First-principles data

rhombohedral La6PaO12 (lanthanum protactinium oxide) (space group R-3) | DFT (r2SCAN) | density: 6.53 g/cm³ | energy above competing phases: 27 meV/atom | cohesive energy: 7.04 eV/atom | states at Fermi level: 0.53 per eV per atom
triclinic F2HO6RbTe2 (space group P1) | r²SCAN+rVV10 | net moment: 0.00 μB per atom
rhombohedral BrCu3FGa2La5Si3 (space group R3m) | r²SCAN+rVV10 | energy of formation: -1.18 eV per atom
rhombohedral Ba2Pd3Ag8Cd6 intermetallic (space group R-3m), (02-21) facet | DFT (r2SCAN) | surface energy: 0.81 J/m²
tetragonal NbSi (niobium silicide) (space group I41/amd), (112) facet, slab: large | BEEF-vdW, on RPBE's structures | adsorption energy of H by BEEF-vdW: 0.06 eV
tetragonal CaSc2O (calcium scandium oxide) (space group P4/nmm) | DFT (r2SCAN) | shear modulus: 43 GPa | Young's modulus: 108 GPa
CsRbTl2Te4 (space group I422) | hybrid DFT (HSE06) | computed least direct gap: 1.36 eV | computed band gap with spin-orbit coupling: 0.60 eV
KCu2NbS4 (space group Ama2) | hybrid DFT (HSE06) | computed band gap: 2.73 eV